{"formula": "3R-AlCuO2", "case": "+0.8% axial strain in the [11-20] direction", "xc": "PBEsol+DMFT", "largest long-lived d-shell local moment in the paramagnetic state [μB]": 0.006, "max. instantaneous d moment [μB]": 0.365}
{"formula": "HgNi", "sg": "Pm-3m, No. 221", "case": "biaxially strained by -1.5% in the (001) plane", "xc": "PBEsol+DMFT", "largest long-lived d-shell local moment in the paramagnetic state [μB]": 0.099, "max. instantaneous d moment [μB]": 0.925, "mass enhancement m*/m": 1.530}
{"formula": "Mg3Ti2", "sg": "R-3m, No. 166", "xc": "PBEsol+DMFT", "largest long-lived d-shell local moment in the paramagnetic state [μB]": 0.186, "max. instantaneous d moment [μB]": 1.720, "mass enhancement m*/m": 1.180}
{"formula": "C2N3Ru3Ta2", "sg": "P3m1, No. 156", "xc": "PBEsol+DMFT", "largest long-lived d-shell local moment in the paramagnetic state [μB]": 0.160, "max. instantaneous d moment [μB]": 1.591, "mass enhancement m*/m": 1.157}
{"formula": "D019 InNi3", "xc": "PBEsol+DMFT", "largest long-lived d-shell local moment in the paramagnetic state [μB]": 0.183, "max. instantaneous d moment [μB]": 1.003, "mass enhancement m*/m": 1.869}
{"formula": "Ru5Ge", "sg": "P-3m1", "xc": "PBEsol+DMFT", "largest long-lived d-shell local moment in the paramagnetic state [μB]": 0.253, "max. instantaneous d moment [μB]": 1.630, "mass enhancement m*/m": 1.267}
{"formula": "C2SSiV4", "sg": "P-6m2, No. 187", "xc": "PBEsol+DMFT", "largest long-lived d-shell local moment in the paramagnetic state [μB]": 0.183, "max. instantaneous d moment [μB]": 1.793, "mass enhancement m*/m": 1.211}
{"formula": "BaCo2O6", "sg": "P-31m", "xc": "PBEsol+DMFT", "largest long-lived d-shell local moment in the paramagnetic state [μB]": 1.111, "max. instantaneous d moment [μB]": 1.881, "mass enhancement m*/m": 2.150}
{"formula": "half-Heusler BiRhTi", "xc": "PBEsol+DMFT", "largest long-lived d-shell local moment in the paramagnetic state [μB]": 0.035, "max. instantaneous d moment [μB]": 1.601}
{"formula": "FeCo2Ga", "sg": "Fm-3m", "case": "+1.5% uniaxial strain along [111], other dimensions held", "xc": "PBEsol+DMFT", "largest long-lived d-shell local moment in the paramagnetic state [μB]": 2.616, "max. instantaneous d moment [μB]": 2.813}
{"formula": "Mo3S3SeTe2", "sg": "Cm", "xc": "PBEsol+DMFT", "largest long-lived d-shell local moment in the paramagnetic state [μB]": 0.031, "max. instantaneous d moment [μB]": 1.751}
{"formula": "Si6V2W", "sg": "C222, No. 21", "xc": "PBEsol+DMFT", "largest long-lived d-shell local moment in the paramagnetic state [μB]": 0.221, "max. instantaneous d moment [μB]": 1.831, "mass enhancement m*/m": 1.191}
{"formula": "BiInNb6", "sg": "Pm-3, No. 200", "xc": "PBEsol+DMFT", "largest long-lived d-shell local moment in the paramagnetic state [μB]": 0.158, "max. instantaneous d moment [μB]": 1.745, "mass enhancement m*/m": 1.132}
{"formula": "Fe2PdPt", "sg": "P4/mmm, No. 123", "case": "biaxially strained by +0.8% in the (001) plane", "xc": "PBEsol+DMFT", "largest long-lived d-shell local moment in the paramagnetic state [μB]": 2.761, "max. instantaneous d moment [μB]": 2.925}
{"formula": "MoNb2Ti", "sg": "Cmm2, No. 35", "case": "constrained to the Nb2WMo lattice", "xc": "PBEsol+DMFT", "largest long-lived d-shell local moment in the paramagnetic state [μB]": 0.234, "max. instantaneous d moment [μB]": 1.757, "mass enhancement m*/m": 1.154}
{"formula": "Mg2Mn5STe6", "sg": "R3m, No. 160", "case": "constrained to the Mg2Zn5STe6 lattice", "xc": "PBEsol+DMFT", "largest long-lived d-shell local moment in the paramagnetic state [μB]": 4.818, "max. instantaneous d moment [μB]": 4.837}
{"formula": "cubic BaFeO3", "sg": "Pm-3m", "case": "at 6 GPa", "xc": "PBEsol+DMFT", "largest long-lived d-shell local moment in the paramagnetic state [μB]": 3.760, "max. instantaneous d moment [μB]": 3.922}
{"formula": "C54 TiSi2", "sg": "Fddd", "case": "-3.6% biaxial strain in the (001) plane, other dimensions held", "xc": "PBEsol+DMFT", "largest long-lived d-shell local moment in the paramagnetic state [μB]": 0.089, "max. instantaneous d moment [μB]": 1.646, "mass enhancement m*/m": 1.089}
{"formula": "Cl4NaOV", "sg": "C2, No. 5", "xc": "PBEsol+DMFT", "largest long-lived d-shell local moment in the paramagnetic state [μB]": 0.000, "max. instantaneous d moment [μB]": 1.544}
{"formula": "NbVAu2", "sg": "P4/mmm", "case": "-1.5% biaxial strain in the (110) plane", "xc": "PBEsol+DMFT", "largest long-lived d-shell local moment in the paramagnetic state [μB]": 0.902, "max. instantaneous d moment [μB]": 2.119, "mass enhancement m*/m": 1.600}
{"formula": "Na2MnSnBr6", "sg": "R3", "xc": "PBEsol+DMFT", "largest long-lived d-shell local moment in the paramagnetic state [μB]": 4.873, "max. instantaneous d moment [μB]": 4.886}
{"formula": "MoPt6Ti", "sg": "P4/mmm, No. 123", "xc": "PBEsol+DMFT", "largest long-lived d-shell local moment in the paramagnetic state [μB]": 0.856, "max. instantaneous d moment [μB]": 1.975, "mass enhancement m*/m": 1.341}
{"formula": "Heusler Co2ScSn", "case": "biaxially strained by -1.5% in the (001) plane", "xc": "PBEsol+DMFT", "largest long-lived d-shell local moment in the paramagnetic state [μB]": 0.464, "max. instantaneous d moment [μB]": 1.428, "mass enhancement m*/m": 1.969}
{"formula": "Ca2HfN4V", "sg": "P2/m, No. 10", "xc": "PBEsol+DMFT", "largest long-lived d-shell local moment in the paramagnetic state [μB]": 0.583, "max. instantaneous d moment [μB]": 1.695, "mass enhancement m*/m": 1.594}